Simulation summary

Calculations on the tin silicide Sn7Si5 [C2, #5] with PET-MAD-S 1.6 (machine-learned potential) yield a lowest zone-centre optic mode frequency (negative when imaginary) of 51.53 1/cm.

Calculations on L12 Au3Ni [Pm-3m, #221] (pressurized to 6 GPa) with DFT (PBEsol) yield an a-axis length of 3.931 Å, a mass per unit volume of 17.76 g/cm³, an average nearest-neighbor distance of 2.780 Å, a shortest Au–neighbor distance in the first coordination shell of 2.780 Å, a first-shell Au bond distance (max.) of 2.780 Å and a relative volume change of -2.977 %.

Calculations on a two-dimensional crystal of Ga6Te3Se2S (uniaxially strained by +6% along a shortest lattice vector) with PBE+D3(BJ) (remark: doubtful) yield an electron affinity of 4.6 eV.

With rev-vdW-DF2, we obtain for SnGe3Br8 [P-6m2] (-4.5% biaxial strain in the (0001) plane) an a-axis length of 3.746 Å, a length of lattice vector c of 29.85 Å, a mass per unit volume of 4.466 g/cm³, an average nearest-neighbor distance of 2.863 Å, a shortest Sn–neighbor distance in the first coordination shell of 2.968 Å and a first-shell Sn bond distance (max.) of 2.968 Å.

Calculations on Rb2MnTe2 [Ibam] (-2.25% biaxial strain in the (001) plane) with PBEsol+U yield a magnetic moment of 1.0 μB/atom.

Calculations on LiNi3Cu3Ga [Amm2] with r2SCAN+rVV10 (remark: doubtful: it includes the strain energy of another functional's geometry) yield an E_form of -0.1 eV/atom.

Calculations on LuPdZnAl intermetallic [F-43m, #216] with PW91 yield a lowest zone-centre optic mode frequency (negative when imaginary) of 103.5 1/cm.

Calculations on ordered Sn0.25Ge0.125Si0.625 [Cm, #8] (-1% [100] uniaxial strain) with DFT (PBE) yield an elastic strain energy of 0.826 meV per atom and a uniaxial normal stress (compression negative) of -1.095 GPa.